crystal & space group & system & theory & result \\
\hline
Sr$_{3}$PbSe$_{2}$S$_{2}$ & P4/mmm, No. 123 & - & r2SCAN+rVV10 & V/N 28.5 A^3/atom \\
Ba$_{3}$ScSbTeS$_{3}$ & P$\bar{3}$, No. 147 & - & r2SCAN+rVV10 & V/N 30.5 A^3/atom \\
Mg3B4O & R-3m & spin-orbit: if heavy & anisotropic Eliashberg theory in r2SCAN & T$_{c}$ (anisotropic Eliashberg, r2SCAN, any SOC correction included) 37.4 K \\
NiIr2 & Pnma & - & r²SCAN & reflectance at a wavelength of 58.4 nm from time-dependent density functional theory 24.9 %; reflectance at a wavelength of 30.4 nm from time-dependent density functional theory 2.43 %; TDDFT absorption depth at 58.4 nm 4.1 nm; TDDFT absorption depth at 30.4 nm 13.1 nm \\
W$_{2}$SiS$_{6}$ & P$\bar{3}$m1, No. 164 & temperature: 300 & r2SCAN+rVV10 & κ$_{ph}$ ∥ c (300 K, BTE, r2SCAN) 0.99 W m⁻¹ K⁻¹ \\
Cu$_{2}$CdTiTe$_{4}$ & P$\bar{4}$2m, No. 111 & - & r2SCANh & total magnetic moment per atom 0.00 μB/atom \\
OsIr$_{3}$Al$_{4}$ & Im$\bar{3}$m, No. 229 & (211)-oriented surface & PBEsol & workfunction 4.86 eV \\
AgCuHgSnTe4 & I-4 & - & r2SCAN+rVV10 & shear modulus 16 GPa; Young's modulus E 44 GPa \\
La$_{3}$CuN$_{3}$ & P4/mmm, No. 123 & (110)-oriented surface & r²SCAN & workfunction 1.82 eV \\
Ni$_{6}$PtO$_{8}$ & Fm$\bar{3}$m, No. 225 & - & r2SCAN+U & shear modulus 86 GPa; Young's modulus E 223 GPa \\
Pb$_{2}$Ge$_{3}$Te$_{5}$ & R3m, No. 160 & (11$\bar{2}$0)-oriented surface & r2SCAN+rVV10 & surface formation energy 0.44 J m-2 \\
Li$_{2}$CdZn$_{2}$Ge$_{3}$P$_{4}$S$_{4}$ & P$\bar{4}$, No. 81 & - & HSE06 & total magnetic moment per atom 0.00 μB/atom \\